A (110)-oriented surface of HfAl2O5 [Pbam, orthorhombic] was studied in r²SCAN (remark: may be polar), where its specific surface energy equals 2.07 J m-2.
Within r²SCAN, a (131)-oriented surface of Ni4LaCaSi4 [Cmmm, orthorhombic] (slab: large) is found to have an energy of hydrogen adsorption with the regularized-restored SCAN (r²SCAN) functional of -0.50 eV, an energy of nitrogen adsorption with the regularized-restored SCAN (r²SCAN) functional of -1.09 eV and an E_ads(H) − E_ads(N) (r2SCAN) of 0.58 eV.
In2Sc3KSe2S4 [C2/m, monoclinic] was studied in r2SCAN+rVV10, where its magnetic moment per atom equals 0.00 Bohr magnetons per atom.
A (010)-oriented surface of Ca3Ba2C3P2 [Pnma, orthorhombic] was studied in r²SCAN, where its adsorption energy of the undissociated NH3 molecule with the r²SCAN meta-GGA equals -1.04 eV.